Computed values

compound  symmetry  theory  result  measured
orthorhombic Ca1 O3 Pt1  Cmcm, No. 63  DFT (r2SCAN)  crystal density 8.23 g/cm3; formation energy with respect to competing phases -16 meV/atom; cohesive energy 5.05 eV atom⁻¹  -
wurtzite aluminium nitride  P63mc, No. 186  GW (G0W0@r²SCAN)  theoretical band-gap energy 6.37 eV  band gap 6.0 eV (direct)